With r2SCAN on HSE06 geometries, we obtain for the (N_i–N_i) defect complex in 4H-silicon carbide (4H polytype, charge -1, spin 1/2, about C1 symmetry, nucleus: C with 4 Si at 1.82 to 1.94 Å, 2.36 Å from the atom with the most spin) (remark: this charge is never the stable one; in a test radical the isotropic part was over 25% off the all-electron value) an isotropic ¹³C hyperfine coupling a of 51.0 MHz and an axial ¹³C hyperfine coupling b (A∥ = a + 2b) of 6.40 MHz.